Calculations on the etch step (*N)2(*NH)Si(OH) + HF(g) + H2O(g) → (*N)2(*NH)SiF + H2O(g) + H2O(g) (HF replacing OH, with H2O as the proton's relay) on β-Si3N4(0001) with 6.0 NH2 and 6.0 NH per nm² (1.50 nm² cell) with r2SCAN+rVV10 (remark: not checked against measurements) yield an E_coads (both molecules before reaction, negative when bound) of -1.37 eV, a relative energy of the separated products (separated reactants = 0) of -0.28 eV, a reaction energy before product desorption (relative to isolated reactants) of -1.36 eV and a ΔE for desorbing both volatile reaction products of 1.09 eV.
With transition-state theory on HSE06-D3(BJ)//r2SCAN+rVV10 with a CCSD(T) cluster correction, we obtain for the reaction Si-H* + AlMe2(OiPr) → Si-Me* + AlHMe(OiPr) (ligand's swap with surface hydrogen) on H-saturated Si(100)-2×1 (two H per dimer, one on each Si) (cell area 1.18 nm²) (remark: not checked against measurements) a log10 of the first-order rate constant in s⁻¹ for barrier crossing from the adsorbed state at 100 °C of -4.7, a log10 of the first-order rate constant in s⁻¹ for barrier crossing from the adsorbed state at 200 °C of -1.3, a log10 of the first-order rate constant in s⁻¹ for barrier crossing from the adsorbed state at 300 °C of 0.9 and a log10 of the first-order rate constant in s⁻¹ for barrier crossing from the adsorbed state at 400 °C of 2.4.
With ωB97M-V//ωB97X-D3(BJ), we obtain for gaseous SnMe3Br (name: bromotrimethyltin) (remark: not checked against measurements) an ionisation energy (vertical) of 9.65 eV, an adiabatic ionization energy of 9.10 eV, an electron affinity E(optimized neutral) − E(optimized anion) of 0.32 eV and a VDE (anion) of 1.98 eV.
With HSE06 (partly with r2SCAN force constants) + T-matrix and Boltzmann transport, we obtain for substitutional C on the Ga site (C_Ga) in ZB GaAs (defect charge -1, carrier-phonon scattering not included) (remark: the same calculation in r2SCAN missed its lab check on dopants that give free carriers; the defect's scattering is probably a little low; from a small supercell, whose images affect the defect strongly; the force constants are rough) a defect concentration n_d that lowers κ_L by 10% at room temperature of 7.4e+18 cm⁻³ and a defect concentration n_d that lowers κ_L by 50% at room temperature of 9.6e+19 cm⁻³.
With LAK on r2SCAN geometries, we obtain for an In atom (bonded to 5 O; 3.66 Å from the defect) at an O vacancy (charge +2; the missing O was bonded to 2 In and 2 Zn; nearest metals In at 2.5 Å, Zn at 2.6 Å, Zn at 2.6 Å, Zn at 2.6 Å and In at 2.7 Å) in amorphous In-Ga-Zn-O (In:Ga:Zn = 5:1:6) (remark: such values missed their lab check, which had only other elements; a learned potential made the glass) a nuclear quadrupole interaction constant C_Q(¹¹⁵In) of 146 MHz.
With transition-state theory on optB88-vdW//r2SCAN+rVV10, we obtain for Mo(CO)6 adsorbed on a full inhibitor layer of trimethylamine (bound by NMe3 → C3H8N* + ½ H2; 3.4 per nm²) on W(110) (clean surface) (surface cell area 1.48 nm²) (remark: not checked against measurements; with estimated vibrations) an Arrhenius activation energy of molecular desorption at 250 °C of 0.47 eV, a log10 of the first-order rate constant for molecular desorption in s⁻¹ at 150 °C of 10.8, a log10 of the first-order rate constant for molecular desorption in s⁻¹ at 250 °C of 11.9 and a log10 of the first-order rate constant for molecular desorption in s⁻¹ at 350 °C of 12.6.
Calculations on a substitutional Co dopant (Co_Cu) in Cu in Fm-3m with r2SCAN (remark: not checked against measurements) yield a heat of solution of Co from bulk cobalt of 0.46 eV.
Calculations on an adsorption layer of OH on the (210) facet of HfSi (silicon termination, cell edges b < c < a) (supercell area of 1.07 nm²) with rev-vdW-DF2 (remark: the surface itself rearranges; at best metastable in rev-vdW-DF2) yield a Φ(θ = 13.1 nm⁻²) of 3.92 eV, a mean atoms-in-molecules (Bader) net charge per adsorbate at 13.1 per square nanometre of -0.73 e, a Φ(θ = 15.0 nm⁻²) of 3.89 eV and a mean atoms-in-molecules (Bader) net charge per adsorbate at 15.0 per square nanometre of -0.72 e.
With B3LYP-D4/C-PCM, we obtain for the aqueous cleavage of the Si-O bond of Si(C2H5)(OH)2-OSiH3 (a cluster model of a low-k film or a silane's monolayer) by HF (with 3 extra explicit water molecules and 1 M etchant, via an associative route) (remark: this method missed its lab check) a rise in G at 25 °C evaluated between the same two points as the ωB97M-V barrier of 76.9 kJ mol⁻¹.
Calculations on substitutional Hf on the Be site (Hf_Be) in wurtzite BeO in P6_3mc with r2SCAN with HSE06 band edges (remark: an unsure finite-size correction) yield a no-phonon line energy for hole trapping by the defect in charge state +1 of 5.84 eV, a Franck–Condon relaxation energy on hole trapping by the +1 charge state of 1.13 eV, a ⟨ħω⟩ (h⁺ capture, initial q = +1) of 104 meV, a lower bound to the Huang-Rhys S factor for hole capture at a centre in charge state +1 of 10.8, a classical hole capture barrier (q = +1) of 4.94 eV and a photoluminescence linewidth at room temperature for recombination of a valence-band hole with the defect in charge state +1 of 0.82 eV.
With r2SCAN+rVV10, we obtain for Pca2₁ Hf0.5Zr0.5O2 with 6.25% Gd on cation sites, compensated by vacancies on 1.56% of O sites ((111) film, +3% biaxial strain, one Hf15Zr15Gd2O63 SQS) a CN_eff(O) of 3.3 and a mean interatomic distance from O to its bonded neighbors of 2.151 angstrom.
Calculations on a surface Al atom (bonded to 6 Ni and 2 Al, and to N of the adsorbate; 0.2 Å above the adsorbate-free surface's top heavy atom) beside intact adsorbed NH3 on clean NiAl(110) (surface coverage 1.08 nm⁻²) with PBEsol ΔSCF on r2SCAN+rVV10 geometries (remark: its lab check passed, but had no case like this) yield a XPS chemical shift of Al 2p3/2 from the substrate component of 0.37 eV.
Calculations on the gas-phase dissociative ionization e⁻ + BCl3(NCMe) → BCl3⁺ + MeCN + 2 e⁻ (NCMe: acetonitrile) with r2SCAN-D4//ωB97X-D3(BJ) (remark: not checked against measurements) yield a thermochemical threshold at 0 K of 11.48 eV.
Calculations on a Zn atom (bonded to 4 O; 4.00 Å from the defect) at an O vacancy holding one H (charge -1; as H on metal; the missing O was bonded to 1 In, 1 Ga and 2 Zn; nearest metals Ga at 1.7 Å, Zn at 2.0 Å, Zn at 2.4 Å, In at 3.1 Å and Ga at 3.2 Å) in amorphous-phase InGaZnO4 with r2SCAN (remark: such values missed their lab check; a learned potential made the glass; it may ionize in a larger cell; metals trap two of the electrons, and in HSE06 such forms are almost never as stable as charge +1; the sign means little, as η is near 1) yield an electric quadrupole interaction constant C_Q(⁶⁷Zn) of 19.0 MHz and an EFG asymmetry parameter η of 0.92.
With r2SCAN+rVV10, we obtain for monoclinic (P21/c) ZrO2 with Nd on 6.25% of the cation sites and compensating vacancies on 1.56% of the O sites (clamped to the polar phase's (001) plane at +2% biaxial strain, in its own lowest orientation, one quasi-random Zr30Nd2O63 cell) (remark: not checked against measurements) an orientationally averaged static dielectric constant, clamped cell of 20.2, a static permittivity normal to the film at fixed strain, with its long axis in the film's plane and its twofold axis in the film's plane of 22.9, an average high-frequency dielectric constant ε_∞ of 4.81, a lowest principal low-frequency permittivity at constant strain, electronic plus ionic of 17.1, an intermediate principal clamped static permittivity ε^S of 20.5 and a maximum principal static dielectric constant, strain-clamped of 22.9.
Calculations on a vacancy of C next to a vacancy of C in 3C-SiC in F-43m (3C polytype, charge +1, spin 1/2, about Cs symmetry, nucleus: Si with 2 C at 2.02 Å and 3 Si at 2.38 to 2.63 Å, 2.63 Å from the atom with the most spin) with HSE06 (remark: the isotropic part lacks core polarization) yield a ²⁹Si principal hyperfine coupling constant (smallest in magnitude) of 83.0 MHz, a ²⁹Si hyperfine parameter A_2 (principal values ordered by magnitude) of 103 MHz and a ²⁹Si A-tensor eigenvalue of greatest magnitude of 115 MHz.